{"formula": "ordered Ba0.5Ca0.5Au2", "sg": "P6/mmm", "xc": "DFT (r2SCAN)", "partial DOS of Ba 5d states at EF per eV and Ba atom": 0.37, "partial DOS of Ca 3d states at EF per eV and Ca atom": 0.20, "partial DOS of Au 5d states at EF per eV and Au atom": 0.037}
{"formula": "TiNi4Zn3", "sg": "Pmma", "xc": "DFT (r2SCAN)", "partial DOS of Ti 3d states at EF per eV and Ti atom": 0.73, "partial DOS of Ni 3d states at EF per eV and Ni atom": 0.35, "partial DOS of Zn 3d states at EF per eV and Zn atom": 0.009}
{"formula": "Pr2Zn3Ge6", "sg": "Cmcm", "xc": "DFT (r2SCAN)", "partial DOS of Pr 5d states at EF per eV and Pr atom": 0.38, "partial DOS of Zn 3d states at EF per eV and Zn atom": 0.009, "partial DOS of Ge 4s states at EF per eV and Ge atom": 0.028, "partial DOS of Ge 4p states at EF per eV and Ge atom": 0.18}
{"formula": "Ba3Pt3Ga8", "sg": "Immm", "xc": "DFT (r2SCAN)", "partial DOS of Ba 5d states at EF per eV and Ba atom": 0.26, "partial DOS of Pt 5d states at EF per eV and Pt atom": 0.14, "partial DOS of Ga 4s states at EF per eV and Ga atom": 0.041, "partial DOS of Ga 4p states at EF per eV and Ga atom": 0.23}